{"compound": "pristine W(110)", "system": "reaction MoCl5 → MoCl4* + Cl* at a full inhibitor layer of benzoic acid (bound by PhCOOH → C7H5O2* + ½ H2; 2.0 per nm²), less one molecule per cell,, surface cell area 1.48 nm²", "method": "rev-vdW-DF2//r²SCAN+rVV10", "remark": "not checked against measurements", "reaction energy with the products still adsorbed, referenced to the separated reactants [eV]": -6.41}
{"compound": "amorphous HfO2 film surface with an areal OH density of 6.7/nm²", "system": "reaction O-H* + MoCp2H2 → O-MoH2(C5H5)* + CpH (MoCp2H2 = bis(cyclopentadienyl)dihydridomolybdenum), surface cell area 1.19 nm²", "method": "ωB97M-V//r²SCAN+rVV10", "remark": "not checked against measurements; one patch of a glass that a learned potential made", "reaction energy with the products still adsorbed, referenced to the separated reactants [eV]": 0.40, "ΔE_rxn (separated reactants → separated products, surface annealed) [eV]": 0.69}
{"compound": "amorphous SiO2 film surface with an areal OH density of 4.1/nm²", "system": "reaction C5H10F3OSi* + H* → C5H11F3OSi at a full inhibitor layer of (dimethylamino)dimethyl(3,3,3-trifluoropropyl)silane (bound by SiMe2(C2H4CF3)(NMe2) + H* → SiC5H10F3* + C2H7N; 2.1 per nm²), surface cell area 1.45 nm²", "method": "HSE06-D3(BJ)//r²SCAN+rVV10", "remark": "r2SCAN+rVV10 missed its lab check on layers' densities and losses; one patch of a glass that a learned potential made; the reference surface relaxed to a lower form; the slab has a lower form", "reaction energy ΔE, products in the adsorbed state [eV]": 2.03, "reaction energy ΔE, products fully separated [eV]": 2.90, "desorption energy of the gaseous by-product [eV]": 0.88}
{"compound": "bare TiN(100) slab", "system": "reaction C5H9O2* + H2 → tBuCOOH + H* at a full inhibitor layer of pivalic acid (bound by tBuCOOH → C5H9O2* + ½ H2; 3.9 per nm²), surface cell area 1.78 nm²", "method": "rev-vdW-DF2//r²SCAN+rVV10", "remark": "r2SCAN+rVV10 missed its lab check on layers' densities and losses; the reference surface relaxed to a lower form", "reaction energy with the products still adsorbed, referenced to the separated reactants [eV]": 1.66, "energy of the separated products relative to the separated reactants [eV]": 1.97, "desorption energy of the gaseous by-product [eV]": 0.31}